Formula & Space group & Case & Functional & Remark & Result & expt. \\
\hline
tetragonal Al$_3$CuAs$_2$Se$_2$ & P-4m2 & Sn at the Al position (next to 2 As and 2 Se), 1 out of 12 & DFT-LDA & - & computed HOMO-LUMO gap 0.000 eV & - \\
monoclinic Zn$_2$Al$_2$Au$_2$Sc$_3$ & Cm & - & BLYP & doubtful: it includes the strain energy of another functional's geometry & enthalpy of formation -0.6 eV/atom & - \\
orthorhombic In$_3$Zn$_4$La$_2$Mg & C222 & Au at the In position (4-fold site), 1 out of 9 & MS0 & doubtful: it includes the strain energy of another functional's geometry & energy of substitution -0.2 eV & - \\
BaSrBiAt & R3m & Na substituting for Sr, 1 in 7 & r²SCAN & - & lattice parameter along the a axis 5.034 angstrom; length of lattice vector c 24.95 angstrom; mean dopant-site bond length (CN = 6) 3.595 angstrom; change in cell volume per atom -0.449 % & - \\
orthorhombic Nb$_2$ScB$_4$ & Immm & (010) facet, film 8.4 angstroms in thickness & vdW-DF3-opt2 & - & density of states N(E) averaged over approximately E$_F$ ± 0.2 eV 0.661 states/eV per atom & - \\
CaWO4 & I41/amd & - & r2SCAN+rVV10 & - & enthalpy of formation -2.8 eV/atom & CaWO4 (I41/a): formation enthalpy -1645.2 kJ/mol (single crystal, 298 K) \\
NbMoS2Se2 & P-6m2 & neutral S-on-Mo antisite, 24-atom cell & r2SCAN+D3(BJ) & - & avg. 1NN radial relaxation around the defect (+ outward, − inward) 0.063 angstrom; maximum change in position of a host atom 0.105 angstrom & - \\
rhombohedral RuCuLiBr$_6$ & R3 & - & PBEsol+SOC & - & total magnetic moment per atom 0.2 μB/atom & - \\
tetragonal CuCoCaGe$_2$ & I-4m2 & neutral antisite Ge on the Cu sublattice, 25 atoms per supercell & GGA-PBEsol & - & density of states N(E) averaged over approximately E$_F$ ± 0.4 eV 0.665 states/eV per atom; spin polarization near the Fermi level -7.88 %; largest single-site spin moment (m$_{max}$) 0.458 μB & - \\
monoclinic BaBOF$_3$ & P2$_1$/c & Cl at the F position (site 1 of 3), 1 out of 24 & HSE & - & lattice parameter along the a axis 4.702 angstrom; lattice parameter b 15.88 angstrom; length of lattice vector c 4.424 angstrom; average nearest-neighbor distance at the doped site 2.050 angstrom; change in cell volume per atom 2.736 % & - \\
trigonal Nb$_2$SrBa$_3$O$_9$ & P-3m1 & - & r²SCAN & - & volumetric mass density 5.853 g/cm3; mean nearest-neighbour (NN) spacing 2.173 angstrom; lattice parameter along the a axis 5.958 angstrom; Nb–neighbour distance averaged over the 6 closest atoms 2.020 angstrom & - \\
MnFe7 & I4/mmm & (100) surface, 5.9 Å film & HISS & - & total magnetic moment per atom 3.1 μB/atom & - \\
Zr2CuTe4 & I41/amd & Ni substituting for Cu, 1 in 4 & r²SCAN & - & lattice parameter along the a axis 8.254 angstrom; length of lattice vector c 11.68 angstrom; mean dopant-site bond length (CN = 4) 2.466 angstrom; change in cell volume per atom -0.935 % & - \\
triclinic Pb$_7$S$_5$Se$_2$ & P-1 & (010) facet, film 8.5 angstroms in thickness & GGA-PBEsol & - & IP 4.4 eV & - \\
orthorhombic TlAg$_2$AsS$_4$ & I222 & - & PET-MAD-S 1.6 (machine-learned potential) & - & bulk elastic modulus 31 GPa & - \\
trigonal Fe$_3$La$_2$ & P-3m1 & (10-10) facet, film 10.5 angstroms in thickness & HISS & - & total magnetic moment per atom 1.3 μB/atom & - \\